| compound | symmetry | system | functional | remark | result |
|---|---|---|---|---|---|
| B-Nb2O5 | C2/c | interstitial Co, in the growth that favours it most, with chemical potentials relative to the elements of 0 eV for Co | r2SCAN with HSE06 band edges | a lower state may be missing; not converged with the cell's size; an unsure finite-size correction; not checked against measurements | formation energy with Fermi level at valence band top (charge +6) -9.94 eV |
| amorphous In-Zn-O with In:Zn = 1:2 | - | O atom (bonded to 2 In and 2 Zn; 2.65 Å from the defect) at an O vacancy with two H 4.3 Å away (charge 0; as two H on metals; the missing O was bonded to 4 In; the metals nearest to the vacant site are In at 2.2 Å, In at 2.7 Å, In at 2.7 Å, In at 2.9 Å and Zn at 3.0 Å) | DFT (r2SCAN) | not checked against measurements; a learned potential made the glass; includes a lasting rearrangement of the glass; with the core hole its sign may differ | initial-state O 1s binding-energy shift (relative to its element's mean in the defect-free film) -0.04 eV; initial-state O 1s binding-energy shift (relative to the same atom without the defect) 0.10 eV |
| wurtzite GaN | P63mc | Fe on Ga's site next to P on N's site, charge -1, spin 2, about Cs symmetry, nucleus: Ga with 4 N at 1.91 to 1.96 Å, 3.14 Å from the atom with the most spin, mean of 2 alike | DD-PBE0 on HSE06 geometries | - | quadrupole coupling eQVzz/h of ⁶⁹Ga -12.3 MHz; net spin on the atom (in its Voronoi cell) 0.008 electrons |
| HF2⁻-mediated Sc–O bond scission in the Sc2O3 model cluster ScF2(H2O)-OSc(OH)2(H2O) in water | - | 3 additional explicit water molecules, 1 M etchant, pathway in which the metal first binds the incoming group | ωB97M-V/SMD//B3LYP-D4 | this method missed its lab check; includes the metal's uptake of water; the metal may hold too few waters; forms with a further bridge, which can be much lower, were left out | electronic energy of the reactant complex relative to the separated reactants -181.9 kJ/mol; electronic energy of the first transition state relative to the separated reactants (Sc-F forms) -163.4 kJ/mol; electronic energy of the first intermediate relative to the separated reactants (with the bond whole and a new group other than water on the metal) -218.4 kJ/mol; electronic energy of the second transition state relative to the separated reactants (Sc-F forms) -186.8 kJ/mol; electronic energy of the second intermediate relative to the separated reactants (with the bond whole and a new group other than water on the metal) -242.9 kJ/mol; electronic energy of the third transition state relative to the separated reactants (2 H transfers) -193.3 kJ/mol |
| bilayer of BiTeI (Te-Bi-I from the bottom) in AbC AcB stacking | - | sites labeled bottom to top, uppercase for anions and lowercase for cations | r2SCAN+rVV10 | - | interlayer spacing between the facing atomic planes 3.338 Å; interlayer shear mode of rigid layers 10.7 cm-1; interlayer breathing mode of rigid layers 21.0 cm-1 |
| amorphous In-Zn-O with In:Zn = 2:1 | - | O atom (neighbours In at 2.09 Å (which has 5 O), In at 2.15 Å (6 O), In at 2.18 Å (5 O), In at 2.31 Å (6 O); 2.48 Å from the defect) at an O vacancy (charge +2; the missing O was bonded to 4 In; nearest metals In at 2.1 Å, In at 2.3 Å, In at 2.5 Å, In at 2.6 Å and In at 3.3 Å), broadening of 1 eV, energy axis shifted so the ZnO peak matches experiment | r2SCAN with a full core hole | such values missed their lab check; a learned potential made the glass | onset of the O K-edge absorption (where the cross-section reaches 0.25 Mb) 531.31 eV; centroid of the O K-edge absorption (over 528 to 548 eV) 538.13 eV; peak energy of the O K-edge absorption (1st of 3 peaks) 533.2 eV; peak energy of the O K-edge absorption (2nd of 3 peaks) 537.2 eV; peak energy of the O K-edge absorption (3rd of 3 peaks) 539.6 eV |
| amorphous In-Ga-Zn oxide (In:Ga:Zn = 2:3:1) | - | O atom (neighbours Ga at 1.88 Å (which has 4 O), Zn at 1.94 Å (4 O), In at 2.33 Å (5 O); 1.53 Å from the defect) at an O vacancy (charge +2; the missing O was bonded to 2 In, 1 Ga and 1 Zn; nearest metals Ga at 1.7 Å, Zn at 2.1 Å, In at 2.4 Å, In at 2.5 Å and In at 3.5 Å) | LAK with a full core hole on r2SCAN geometries | such values missed their lab check; a learned potential made the glass; includes a lasting rearrangement of the glass | shift of the onset of the O K-edge absorption (relative to the same atom without the defect) 0.04 eV; shift of the centroid of the O K-edge absorption (relative to the same atom without the defect) -1.11 eV |
| N2H4* → 2 NH2* on F-precovered Rh(111) (11.9 F/nm²) | - | A = 1.01 nm² | harmonic transition-state theory on r2SCAN+rVV10//rev-vdW-DF2 | the same calculation in rev-vdW-DF2 missed its lab check on clean surfaces' barriers; the slab's lower magnetic state isn't used | log10 of the forward rate constant in s⁻¹ (200 °C) -9.4; log10 of the forward rate constant in s⁻¹ (300 °C) -5.4; log10 of the forward rate constant in s⁻¹ (400 °C) -2.6 |
| hydroxylated monoclinic ZrO2(-111), with 4.5 bridging OH per nm² | - | N atom (in C4H12NSi; bonded to 2 C and Si, and to Zr of the surface) of the adsorbed product of the step O-H* + SiH2(NEt2)2 → O-SiH2(NEt2)* + HNEt2, coverage 0.75 per nm² | PBEsol ΔSCF on r2SCAN+rVV10 geometries | not checked against measurements; the product may have lower forms | core-level N 1s binding-energy shift (relative to N bonded to 2 C and Si in gaseous SiH2(NEt2)2) -0.04 eV |
| WC | P-6m2 | structure type WC, equal biaxial tensile strain parallel to (10-10), stress-free along the normal | DFT (r2SCAN) | - | mean in-plane true stress (at 0.8% biaxial strain) 7.18 GPa; mean in-plane true stress (at 2% biaxial strain) 17.2 GPa; mean in-plane true stress (at 4% biaxial strain) 31.9 GPa; mean in-plane true stress (at 6% biaxial strain) 43.8 GPa; mean in-plane true stress (at 8% biaxial strain) 53.5 GPa; mean in-plane true stress (at 10% biaxial strain) 60.8 GPa |
| Si4O5N2/Si(001) | - | O atom (bonded to 2 Si at 1.66 Å with an angle of 175°; 1.5 Å from the defect's centre; 2.6 Å into the amorphous Si4O5N2 from the interface) at an O vacancy with added F (charge -1; 2.1 Å into the amorphous Si4O5N2 from the interface) in a stack | PBEsol ΔSCF on HSE06 geometries | atoms' shifts narrowly missed their lab check; one small model of the interface | core-level O 1s binding-energy shift (relative to the same atom without the defect) -0.40 eV; initial-state part of the O 1s shift (relative to the same atom without the defect) -0.21 eV; final-state (screening) part of the O 1s shift (relative to the same atom without the defect) -0.19 eV |
| aqueous oxidation of the Si-Sb bond of SiH2(OH)-SbH2 (a cluster model of antimony-doped silicon) by H2O2 with HCl | - | 3 extra explicit water molecules, etchant 1 M with components pre-complexed, non-lowest alternative, multi-step oxidation | ωB97M-V/SMD//B3LYP-D4 | this method missed its lab check; rough, as a constrained structure stands in for a saddle; probably too high, as this functional overestimates saddles with a long O-O bond | Gibbs energy barrier at 25 °C (largest rise from the reactants or any minimum reached first) 99.6 kJ/mol |
| uncovered (110) surface of TiO2 with the rutile structure | - | ordered monolayer of the thiol C10H5F17S (R-SH → RS* + H*, R = 1H,1H,2H,2H-perfluorodecyl, H* on a surface anion), grafting density 2.61 molecules/nm², 1 per simulation cell | rev-vdW-DF2 | sensitive to the slab's thickness | number of gauche bonds in the tails 0 per cell; mean number of bonds to the surface 1 per molecule; bond length from the molecule's S to the surface's Ti 2.42 Å |
| reaction Co(acac)3* → Co(CH3C(O)CHC(CH2)O)(acac)2* + H* on Co/Si-terminated CoSi(100) precovered with 14.1 Si per nm² | - | 1.56 nm² cell, acac: acetylacetonate | harmonic transition-state theory on RPBE//rev-vdW-DF2 | the surface itself rearranges; may be too fast, as any rise to the separated fragments isn't counted | log10 of the reaction probability per collision from the gas (300 °C) -28.7 |
| CoSi2 | Fm-3m | C1 fluorite lattice, fully relaxed shear along [001] on the (110) plane | DFT (r2SCAN) | past the first instability in r2SCAN | volume change (at 14% shear strain) 0.5 % |
| [Ga(CH3N5)2(OH)2(H2O)2]⁺ = [Ga(CH2N5)(CH3N5)(OH)2(H2O)] + H2O + H⁺ (aqueous) | - | ligand, in any protonation state: 5-aminotetrazolate | PBE0-D3(BJ)/SMD//B3LYP-D4 with no outer waters and a literature proton hydration energy | the same calculation in ωB97M-V/SMD missed its lab check; the method's mean absolute error on like measurements is 4.1 log units | pKa at 25 °C 3.4 |
| Ta(110) (clean surface) | - | ordered monolayer of the sulfonic acid C8H18O3S (R-SO3H → RSO3* + ½ H2, R = octyl), grafting density 4.35 molecules/nm², 1 per simulation cell | rev-vdW-DF2 | this kind of calculation missed its lab check; such tilts were far too large | tilt of the tails from the surface normal 36 degrees |
| 4H-SiC | - | vacancy–S complex (VC–SC), 4H polytype, charge +1, spin 1/2, on the hexagonal site of C and the quasi-cubic site of C, about Cs symmetry, nucleus: Si with 4 C at 1.87 to 1.90 Å, 3.07 Å from the atom with the most spin, mean of 2 alike | r2SCAN on HSE06 geometries | rough, as it's sensitive to the k-mesh; the isotropic part lacks core polarization | isotropic ²⁹Si hyperfine coupling a -8.35 MHz; axial ²⁹Si hyperfine coupling b (A∥ = a + 2b) -2.52 MHz |
| IrSi | Pnma | interstitial Be atom (Be(i)) | RPBE on r2SCAN geometries | not checked against measurements | solution energy (against bulk Be) -0.13 eV |
| elementary step Si3H8* → SiH3SiH2SiH2* + H* on the Si termination of TaSi2(10-12) at 9.2 nm⁻² Cl precoverage | - | A = 1.53 nm² | harmonic transition-state theory on r2SCAN+rVV10//rev-vdW-DF2 | the same calculation in rev-vdW-DF2 missed its lab check on clean surfaces' barriers; the surface itself rearranges; an adsorbed state may be short-lived; it may split as it lands; the layer has a lower arrangement that the search missed; the layer rearranges into a higher form than its reference, and a lower one may exist; may include a further rebuilding of the surface; the layer is metastable; getting through the layer probably has a higher barrier | log10 of the forward rate constant in s⁻¹ (200 °C) -0.4; log10 of the forward rate constant in s⁻¹ (300 °C) 1.5; log10 of the forward rate constant in s⁻¹ (400 °C) 2.9 |
| hydroxylated rutile-SnO2(110) carrying 4.7 terminal OH nm⁻² and 4.7 bridging OH nm⁻² | - | reaction O-H* + SnMe4 → O-SnMe3* + CH4 (first ligand exchange), surface supercell of 1.29 nm² | ωB97M-V//r2SCAN+rVV10 | not checked against measurements; sensitive to the slab's thickness | adsorption energy before reaction (negative if bound) -0.49 eV; reaction energy (from the separated reactants to the separated products) -1.15 eV; reaction energy (from the separated reactants to the adsorbed products, before desorption) -1.35 eV; desorption energy of the gaseous product 0.20 eV |
| Si(111)-H surface | - | reaction SiH3CH3(g) + H* → SiH2CH3* + H2(g) (exchange with a surface group; the two bonds swap partners) at a surface Si atom, surface supercell of 1.15 nm² | r2SCAN+rVV10 | not checked against measurements | activation barrier (from the adsorbed state) 2.38 eV; transition-state energy (relative to the separated reactants) 2.22 eV; reverse barrier (from the adsorbed products) 2.45 eV; overall barrier (largest rise from any state to a later one, desorption included) 2.38 eV |
| Cu | Fm-3m | Co-Ti pair (Co on Cu's site and Ti on Cu's site), 108-site supercell, 2.48 Å apart, on lattice sites 2.53 Å apart, sharing 4 host neighbours, antiparallel moments | DFT (r2SCAN) | this method missed its lab check on indium's pairs in Cu and Ag; the functionals find different magnetic states; a lower filling of the d orbitals may be missing | binding energy (positive if they attract) 0.158 eV |
| homogeneous gas-phase protolytic reaction between Zr(OH)3Cl and H2O producing Zr(OH)4 and HCl | - | - | ωB97M-V//ωB97X-D3(BJ) | this method missed its lab check on transition metals' reaction enthalpies | reaction enthalpy at 298 K 38.0 kJ/mol; Gibbs energy of reaction at 100 °C and 1 bar 34.4 kJ/mol; Gibbs energy of reaction at 200 °C and 1 bar 33.8 kJ/mol; Gibbs energy of reaction at 300 °C and 1 bar 33.3 kJ/mol; Gibbs energy of reaction at 400 °C and 1 bar 32.6 kJ/mol |
| amorphous In-Zn-O with In:Zn = 5:1 | - | 13 O atoms (those within 4 Å of the defect) at an O vacancy (charge +2; the missing O was bonded to 2 In and 2 Zn; nearest metals Zn at 2.3 Å, In at 2.4 Å, In at 2.4 Å, Zn at 2.7 Å and In at 3.8 Å) | DFT (r2SCAN) | not checked against measurements; a learned potential made the glass; without the cell's charged background, about 0.2 eV higher per unit of positive charge | mean initial-state O 1s binding-energy shift (relative to the same atoms without the defect) 0.34 eV |
| the gas-phase protolysis Pt(CH3)3Cp + CH3CH2OH → Pt(CH3CH2O)(CH3)2Cp + CH4 | - | - | transition-state theory with Eckart tunneling on PW6B95-D3(BJ)//ωB97X-D3(BJ) | the same calculation in ωB97M-V missed its lab check on rates | log10 of the rate constant in cm³ molecule⁻¹ s⁻¹ (100 °C, high-pressure limit) -40.8; log10 of the rate constant in cm³ molecule⁻¹ s⁻¹ (200 °C, high-pressure limit) -35.5; log10 of the rate constant in cm³ molecule⁻¹ s⁻¹ (300 °C, high-pressure limit) -32.0; log10 of the rate constant in cm³ molecule⁻¹ s⁻¹ (400 °C, high-pressure limit) -29.4 |
| HfO2(-111) (monoclinic, clean surface) | - | band of the antisymmetric Hf-O stretch of O bonded to two Hf (one mode per cell) at the reacting site after the step HfCl3* → HfCl2* + Cl* (earlier: HfCl4 dissociates at its bond to Cl), simulation cell of 1.3 nm² | DFT (PBEsol) | not checked against measurements; the product may have lower forms; rough, from few k-points | infrared intensity (per cell, summed over both in-plane directions) 380 km/mol |
| Ni(111) (clean surface) | - | ordered monolayer of the thiol C6HF5S (R-SH → RS* + ½ H2, R = pentafluorophenyl), grafting density 2.75 molecules/nm², 1 per simulation cell | optB88-vdW on rev-vdW-DF2 geometries | not checked against measurements; a lower structure may have been missed | reaction energy per molecule (from the uncoated surface and the gas, negative if favourable) -1.99 eV |
| a Si vacancy near the interface of Si2N2O on Si(001) | - | 0.9 Å into the Si from interface 1, at a site bonded to 2 N + 2 Si | DFT (r2SCAN) | one site in one model; one charge is only metastable; a nearby site is lower; a lower state of another sort isn't counted; includes a wider rearrangement of the stack; the carrier is trapped on other atoms nearby; its rebonding leaves an atom further out short of a bond; the same calculation in HSE06 missed its lab check | transition level above valence band of Si (+2/+1) -0.15 eV; transition level above valence band of Si (-1/-2) 0.92 eV |
| cubic In2O3 | - | vacancy–Hf complex (VO–HfIn), In site, CN = 6 (O), d_avg = 2.19 Å, M = 0 μB (q = +3), 1 μB (q = +2) | HISS | the pair isn't bound at some charges; such values missed their lab check | vertical photoionization energy (electron release from charge +2) 1.52 eV |
| the gas-phase protolysis WO2(CH3O)Cl + CH3OH → WO2(CH3O)2 + HCl | - | - | ωB97X-D3(BJ) | - | activation entropy at 298 K and 1 bar (from separated reactants, singlet path) -174.6 J/(mol K); zero-point contribution to the activation enthalpy (from separated reactants, singlet path) -8.5 kJ/mol |
| wurtzite AlN | P63mc | Sc–O complex (ScAl–ON), charge 0, spin 1/2, about C1 symmetry, nucleus: Sc with 3 N at 2.02 to 2.13 Å and 1 O at 2.14 Å, part of the defect and with the most spin | DD-PBE0 on HSE06 geometries | not checked against measurements | quadrupole coupling eQVzz/h of ⁴⁵Sc 23.0 MHz |